First-principles data

Task: estimate the DFT-r2SCAN result for the (011) surface of Ag8Zn3Sc4TiF28 (space group Pm) (remark: perhaps lowered by a distortion).
Answer: surface energy 0.34 J/m²

Task: estimate the DFT-r2SCAN result for SSb3Zr5 (space group P63/mcm).
Answer: density 7.50 g/cm³, energy above competing phases -6 meV/atom, cohesive energy 5.39 eV/atom and states at Fermi level 0.50 per eV per atom

Task: estimate the PBE0 result for O7Si2Ti2 (space group C2/m).
Answer: largest atomic moment 0.71 μB, magnetisation 0.00 T and lead of parallel spins over the best other order -6 meV per magnetic atom

Q: What does DFT-r2SCAN give for the (110) surface of KLiO3Ti (space group C2/c)?
A: The ionization energy is 4.98 eV.